DFT results

the reaction Ta(Cp)* + H* → Ta* + CpH* on Al-terminated Al3Ta(110) was studied in harmonic transition-state theory on rev-vdW-DF2 (remark: this method missed its lab check on barriers; only an estimate, as no saddle converged), where its common logarithm of the rate constant of the forward reaction in s⁻¹ per site, at 200 °C and unit coverages equals -17.0, its common logarithm of the rate constant of the forward reaction in s⁻¹ per site, at 300 °C and unit coverages equals -11.5, its common logarithm of the rate constant of the forward reaction in s⁻¹ per site, at 400 °C and unit coverages equals -7.6 and its log10 of the reverse reaction rate per site in s⁻¹ at unit coverages and 300 °C equals 9.1.
Within r2SCAN on r2SCAN+rVV10 geometries, a C atom (bonded to 3 H and C) of intact adsorbed MeCHO on dried amorphous SiO2, with strained, exposed Si and 1.4 free OH per nm² (coverage 0.69 per nm²) (remark: one small patch, and a learned potential made the glass; the surface is metastable, as it has a lower form; at best metastable, as a reacted form is lower) is found to have a ground-state Bader charge of C of -0.08 e.
Within PBE0-D3(BJ), the gas-phase reaction Nb(OH)5 → Nb(OH)4 + OH is found to have a reactant Nb-O distance to the leaving group of 1.946 Å, a total bond order to the leaving ligand (Wiberg-Mayer analysis) of 0.85, a relaxed bond stiffness (inverse compliance) of the bond being cleaved of 273 N/m, a QTAIM charge of the leaving ligand in the reactant of -0.61 e and a vertical bond dissociation energy, electronic energy only of 470 kJ mol⁻¹.
Within r2SCAN with a full core hole, the O atom (of those within 4 Å) whose 1s level changes most at an O vacancy (charge 0) in melt-quenched amorphous InGaZnO4 (quench rate 3 K/ps) (remark: such values missed their lab check; a learned potential made the glass; some sites include a lasting rearrangement of the glass) is found to have an average shift in the center of gravity of the O K-edge absorption spectrum relative to the same atom without the defect (16 sites) of -0.07 eV, an O K-edge absorption centroid shift relative to the same atom without the defect, minimum over 16 sites of -0.39 eV, an O K-edge XANES centroid shift vs. the same atom without the defect (max of 16 sites) of 0.39 eV, an O K-edge XAS centroid shift std. dev. (1σ, 16 sites) of 0.24 eV, a first-moment (centroid) shift ΔE of the O K-edge absorption versus the same atom in the defect-free host, mean for the 3 sites coordinated to 2 Ga and 2 Zn of -0.26 eV and a shift of the centroid of the O K-edge absorption (relative to the same atom without the defect, mean over the 5 sites where it's bonded to 1 In, 1 Ga and 1 Zn) of -0.06 eV.